Crystal & Space group & Case & Theory & Result \\
\hline
Ti4CN3 & Cmmm & +1.6% (010) biaxial strain, out-of-plane dimension fixed & PBEsol & mean distance to the nearest neighbour 2.112 Å; shortest distance from C to its first shell of neighbours 2.102 Å; longest distance from C to its first shell of neighbours 2.136 Å \\
LiGaS2 & P21 & under uniaxial strain of +3.6% in the [100] direction, other dimensions fixed & PBEsol & mean distance to the nearest neighbour 2.298 Å; shortest distance from Ga to its first shell of neighbours 2.212 Å; longest distance from Ga to its first shell of neighbours 2.412 Å \\
Ge2PBr & - & sheet, biaxial in-plane strain ε = +1.2% & PBE & mean distance to the nearest neighbour 2.506 Å; height between the outermost atoms 8.598 Å; shortest distance from Ge to its first shell of neighbours 2.424 Å; longest distance from Ge to its first shell of neighbours 2.991 Å \\
WO2 & P42/mnm & constrained to the RuO2 lattice & PBEsol & mean distance to the nearest neighbour 1.901 Å; mean distance from the W site to its 6 nearest neighbours 1.962 Å \\
Au3Cu3Sn2 & Amm2 & +3.38% shear strain between [001] and [100] & LDA & mean distance to the nearest neighbour 2.598 Å; shortest distance from Au to its first shell of neighbours 2.614 Å \\
AgAlTe2 & R3m & constrained to the AgGaTe2 lattice & rev-vdW-DF2 & mean distance to the nearest neighbour 2.794 Å; mean distance from the Al site to its 6 nearest neighbours 2.813 Å \\
rhombohedral Sb & - & under uniaxial strain of +1% in the [11-20] direction, other dimensions fixed & PBEsol & mean distance to the nearest neighbour 2.922 Å; shortest distance from Sb to its first shell of neighbours 2.922 Å; longest distance from Sb to its first shell of neighbours 3.306 Å \\
InAlN2 & P3m1 & +1.5% uniaxial strain along [0001], other dimensions held & PBEsol & mean distance to the nearest neighbour 1.964 Å; shortest distance from In to its first shell of neighbours 2.102 Å; longest distance from In to its first shell of neighbours 2.193 Å \\